DFT (LDA) gives Cd2PbSTe2 in P3m1, no. 156 a ΔH_f of -0.37 eV/atom.
DFT-HSE06 gives Zn2LaBaSi2 in P-3m1, no. 164 (under biaxial strain of +1% in the (0001) plane) a mean atomic volume of 25.1 Å3/atom.
PET-OMat-S (machine-learned potential) predicts that MnCs2Cl4Br2 in I4/mmm, no. 139 has a bulk elastic modulus of 9 GPa.
DFT-r2SCAN predicts that Zn4CdSe4Te in Cm, no. 8 has a ΔH_f of -0.76 eV/atom.
r2SCAN+D3(BJ) gives Ba2SiF8 in C2/m, no. 12 an average electron effective mass of 0.60 m₀.
DFT (LDA) gives Zn4HgTe5 in P3m1, no. 156 a theoretical band gap E_g of 0.17 eV.
DFT-r2SCAN predicts that GaPtSr in P-6m2, no. 187 has a ρ_ab (phonon-limited, 300 K) of 19.00 micro-ohm cm, a phonon-limited electrical resistivity ρ_c at 300 K of 47.74 micro-ohm cm, an EPC constant λ of 0.617 and an electron mean free path at 300 K of 5.531 nm.
PET-MAD-S 1.6 (machine-learned potential) predicts that InGa5P6 in R3 has an elastic stiffness coefficient c44 of 38.22 GPa, a ν (Hill average) of 0.248, a H_V (empirical estimate) of 7.023 GPa, a polycrystalline longitudinal sound velocity of 5.706 km s⁻¹, a S-wave velocity of the polycrystalline material of 3.304 km s⁻¹ and a Debye characteristic temperature from elastic data of 395.2 K.